crystal & space group & case & functional & remark & result \\
\hline
Na2BeGeSe4 & I-4 & - & PET-MAD-S 1.6 (machine-learned potential) & - & C11 72.38 GPa; C12 23.73 GPa; C13 27.64 GPa; C33 30.66 GPa; C44 22.91 GPa \\
GeSb3 & #166 & - & DFT (PBEsol) & - & C11 82.31 GPa; C12 49.81 GPa; C13 25.88 GPa; C33 44.18 GPa; C44 -10.21 GPa; largest normal-mode wavenumber at the simulation cell's Brillouin-zone center 148.9 cm⁻¹ \\
MoHfSi2C4 & #156 & - & DFT (PBEsol) & doubtful: the cell is unstable against strain in DFT & C11 331.3 GPa; C12 129.1 GPa; C13 120.5 GPa; C33 402.9 GPa; C44 -303.9 GPa \\
GaPdAl & #187 & - & DFT (PBEsol) & doubtful: the cell is unstable against strain in DFT & C11 145.5 GPa; C12 171.8 GPa; C13 71.47 GPa; C33 181.6 GPa; C44 -7.14 GPa \\
AlIrHfBa & #216 & - & PET-OMat-S (machine-learned potential) & - & C11 126.1 GPa; C12 71.41 GPa; C44 -25.64 GPa \\
Ba2ScBiO6 & R-3 & - & DFT (PBEsol) & doubtful: the cell is unstable against strain in DFT & C11 124.2 GPa; C12 202.1 GPa; C13 82.53 GPa; C33 235.1 GPa; C44 26.02 GPa; arithmetic mean of the Voigt and Reuss shear moduli 64.44 GPa \\
Ti4Cu & I4/m & - & MACE-MPA-0 (machine-learned potential) & doubtful: the cell is unstable against strain in DFT & C11 135.1 GPa; C12 91.72 GPa; C13 86.84 GPa; C33 159.0 GPa; C44 54.12 GPa \\
SnInLaSc & #216 & - & PET-OMat-S (machine-learned potential) & doubtful: the cell is unstable against strain in DFT & C11 47.06 GPa; C12 57.37 GPa; C44 20.52 GPa \\
Na2MgSiSe4 & I-42m & - & MACE-MPA-0 (machine-learned potential) & - & C11 31.08 GPa; C12 27.33 GPa; C13 14.34 GPa; C33 87.81 GPa; C44 0.09 GPa \\
GaBiAg2Se4 & #82 & - & DFT (PBEsol) & doubtful: the cell is unstable against strain in DFT & C11 60.48 GPa; C12 47.87 GPa; C13 48.55 GPa; C33 64.68 GPa; C44 -8.05 GPa \\
BiBaKI6 & #149 & - & MACE-MPA-0 (machine-learned potential) & - & C11 6.44 GPa; C12 10.62 GPa; C13 5.24 GPa; C33 8.94 GPa; C44 2.19 GPa \\
LaSc2O4I & P4/mmm & - & DFT (PBEsol) & doubtful: the cell is unstable against strain in DFT & C11 197.6 GPa; C12 70.26 GPa; C13 22.70 GPa; C33 92.11 GPa; C44 -7.28 GPa \\
GeVAsO6 & #149 & - & DFT (PBEsol) & doubtful: the cell is unstable against strain in DFT & C11 162.8 GPa; C12 217.1 GPa; C13 32.17 GPa; C33 82.24 GPa; C44 32.07 GPa \\
Li4MgP2 & #136 & - & DFT (PBEsol) & doubtful: the cell is unstable against strain in DFT & C11 -152.2 GPa; C12 256.9 GPa; C13 10.75 GPa; C33 79.23 GPa; C44 36.99 GPa \\
rhombohedral TiBaO3 & #160 & P = 5 GPa & DFT (PBEsol) & - & C11 320.1 GPa; C12 105.6 GPa; C13 74.47 GPa; C33 315.5 GPa; C44 66.79 GPa \\
Ti2BiLiO6 & #99 & - & DFT (PBEsol) & doubtful: the cell is unstable against strain in DFT & C11 234.9 GPa; C12 40.16 GPa; C13 65.38 GPa; C33 55.79 GPa; C44 -13.79 GPa \\
SnCaAs2 & #122 & - & DFT-LDA & doubtful: the cell is unstable against strain in DFT & C11 105.0 GPa; C12 44.05 GPa; C13 33.01 GPa; C33 24.85 GPa; C44 12.73 GPa \\
In2Ge2S7 & #227 & - & HSE06 hybrid DFT & - & C11 157.5 GPa; C12 52.33 GPa; C44 -85.87 GPa \\
PdIrGe & P4/nmm & - & SevenNet-0 (machine-learned potential) & - & C11 177.5 GPa; C12 148.8 GPa; C13 144.2 GPa; C33 289.1 GPa; C44 -26.73 GPa \\
YAgK2I6 & #146 & - & PET-MAD-S 1.6 (machine-learned potential) & - & C11 22.52 GPa; C12 17.35 GPa; C13 10.22 GPa; C33 16.88 GPa; C44 2.15 GPa \\
InCu2PSe4 & I-42m & - & DFT (PBEsol) & doubtful: the cell is unstable against strain in DFT & C11 67.52 GPa; C12 63.13 GPa; C13 59.86 GPa; C33 80.38 GPa; C44 -85.00 GPa \\
Hg3SnS4 & #215 & - & PET-MAD-S 1.6 (machine-learned potential) & - & C11 58.42 GPa; C12 49.77 GPa; C44 -15.25 GPa \\
Al2CuPt3 & #123 & - & MACE-MPA-0 (machine-learned potential) & doubtful: the cell is unstable against strain in DFT & C11 145.2 GPa; C12 215.7 GPa; C13 166.5 GPa; C33 310.0 GPa; C44 76.27 GPa \\
Ru2O3 & #167 & - & DFT (PBEsol) & doubtful: the cell is unstable against strain in DFT & C11 135.1 GPa; C12 456.7 GPa; C13 251.2 GPa; C33 296.1 GPa; C44 115.1 GPa \\
HgSnZn2Te4 & I-4 & - & PET-OMAD-S (machine-learned potential) & doubtful: the cell is unstable against strain in DFT & C11 48.67 GPa; C12 38.21 GPa; C13 33.52 GPa; C33 43.69 GPa; C44 -9.37 GPa \\
Mn2Al & I4/mcm & - & PET-OMat-S (machine-learned potential) & not the ground state & C11 68.23 GPa; C12 79.76 GPa; C13 3.98 GPa; C33 162.6 GPa; C44 -42.42 GPa \\
Ca2GeTe2F2 & #115 & - & PET-MAD-S 1.6 (machine-learned potential) & doubtful: the cell is unstable against strain in DFT & C11 86.59 GPa; C12 22.36 GPa; C13 34.67 GPa; C33 81.52 GPa; C44 -379.7 GPa \\
GaIrTiMg & #216 & - & SevenNet-l3i5 (machine-learned potential) & - & C11 124.3 GPa; C12 154.8 GPa; C44 92.08 GPa \\
NaAuZn2Sn & I4mm & - & SevenNet-l3i5 (machine-learned potential) & - & C11 32.94 GPa; C12 33.00 GPa; C13 41.20 GPa; C33 93.48 GPa; C44 9.29 GPa \\
Cs3PS4 & I-43m & - & PET-MAD-S 1.6+D3(BJ) (machine-learned potential) & doubtful: the cell is unstable against strain in DFT & C11 40.29 GPa; C12 5.37 GPa; C44 -7.42 GPa \\
ZrIrAl & P63/mmc & - & PET-OMat-S (machine-learned potential) & doubtful: the cell is unstable against strain in DFT & C11 -197.1 GPa; C12 580.2 GPa; C13 92.31 GPa; C33 263.5 GPa; C44 15.42 GPa \\
fcc Zr & - & - & PET-OMAD-S (machine-learned potential) & - & C11 77.03 GPa; C12 82.62 GPa; C44 31.80 GPa \\